Simulation summary

Task: estimate the SCAN+rVV10 result for a neutral Zn interstitial in MgCdZnO3 (P63mc) (48-atom cell, from the pure elements) (remark: doubtful: it includes the strain energy of another functional's geometry).
Answer: E_form 2.09 eV

Task: estimate the LDA result for a neutral Cu interstitial in Sn2Si5CGe6 (P1) (28-atom cell, from the pure elements) (remark: doubtful: it includes the strain energy of another functional's geometry).
Answer: E_form 0.04 eV

Task: estimate the HSE06 result for a neutral Tl vacancy defect (VTl) in tetragonal Cl2 K1 Tl1 (P4/mmm, no. 123) (32-atom cell, chemical potentials of the pure elements) (remark: doubtful: it includes the strain energy of another functional's geometry).
Answer: E_form 2.42 eV

Q: What does r²SCAN give for a neutral Ta vacancy defect (VTa) (site 1 of 3) in a sheet of Se8 Ta3 W1 (36-atom cell, chemical potentials of the pure elements)?
A: The E_form is 5.09 eV.